Simulation summary

Formula  Symmetry  Case  Functional  Result  measured
orthorhombic Y₃Ir₂Si₃  No. 63  -  DFT (r2SCAN)  magnetic moment 0.00 μB per atom  -
orthorhombic NbAl  No. 65  -  DFT (r2SCAN)  formation energy -0.35 eV per atom  -
spinel MnFe₂O₄  -  -  hybrid DFT (HSE06)  largest atomic moment 4.03 μB; magnetisation 0.76 T; lead of parallel spins over the best other order -163 meV per magnetic atom  ordered moment = 4.6 μB (spinel, for Mn, 4.2 K, tetrahedral A site, neutron diffraction), saturation magnetisation = 0.515 T (298 K)
monoclinic Ti₄TaMo  No. 12  (211̄) surface plane  DFT (r2SCAN)  work function 3.40 eV  -